Calculated properties

According to transition-state theory on RPBE with r²SCAN+rVV10's prefactor, a single In adatom at a B step (with a triangular microfacet) of Zn(0001) (remark: the same calculation in r2SCAN+rVV10 missed its lab check on barriers; only a scale, as the barrier is under 3 kT) has a step-edge diffusion hop rate per path along the lower side of the step at 25 °C of 1.4e+11 s⁻¹, a step-edge diffusion hop rate per path along the lower side of the step at 100 °C of 2e+11 s⁻¹, a step-edge diffusion hop rate per path along the lower side of the step at 250 °C of 3.1e+11 s⁻¹ and a step-edge diffusion hop rate per path along the lower side of the step at 400 °C of 4e+11 s⁻¹.
According to transition-state theory on r²SCAN+rVV10, an isolated W adatom at the A step of stepped Os(0001) (square microfacet) (remark: this method missed its lab check on barriers) has a step-edge diffusion hop rate per path along the lower side of the step at 25 °C of 1.1e-14 s⁻¹, a step-edge diffusion hop rate per path along the lower side of the step at 100 °C of 2.3e-09 s⁻¹, a step-edge diffusion hop rate per path along the lower side of the step at 250 °C of 0.0027 s⁻¹ and a step-edge diffusion hop rate per path along the lower side of the step at 400 °C of 6.3 s⁻¹.